Calculated properties

According to HSE06 on r2SCAN geometries, interstitial Si at the Frank partial of interstitial type in Si [Fd$\bar{3}$m] (Burgers vector 1/3⟨111⟩, line along ⟨110⟩, fault plane (111), core structure: 5/7 ring, with every atom fourfold, one defect per 15.4 Å of line) (remark: the same calculation in r2SCAN missed its lab check) has a dislocation binding energy with the Fermi level at the middle of the band gap, positive if attractive, defect charge +2 in the bulk and 0 at the dislocation core of 2.82 eV and a defect–dislocation binding energy for q = 0, positive for attraction of 3.12 eV.
According to r2SCAN meta-GGA, N on C's site at the C core of the basal 90° Shockley partial in SiC [P63mc] (4H polytype, Burgers vector 1/3⟨1-100⟩, line along ⟨11-20⟩, glide plane (0001), core structure: glide set, with the double-period reconstruction, one defect per 12.3 Å of line) (remark: this method missed its lab check in Si) has a defect–dislocation binding energy for q = +1, positive for attraction of 0.52 eV.
According to r2SCAN meta-GGA, Si on As's site at the Ga core of the 90° Shockley partial in GaAs [F$\bar{4}$3m] (Burgers vector 1/6⟨112⟩, line along ⟨110⟩, glide plane (111), core structure: glide set, with the double-period reconstruction, one defect per 16.0 Å of line) (remark: this method missed its lab check in Si; includes the potential of a charged line, which depends on the cell) has a dislocation binding energy with the Fermi level at the middle of the band gap, positive if attractive, defect charge -1 in the bulk and +1 at the dislocation core of 0.04 eV and a defect–dislocation binding energy for q = -1, positive for attraction of 0.01 eV.